First-principles data

Compound & Space group & System & Functional & Electronic density of states near the Fermi level (within about 0.2 eV) [states/eV per atom] \\
\hline
Zr2AuAl2 & P4/mbm & (100) surface, 13.1 Å film & HSE06 hybrid DFT & 0.325 \\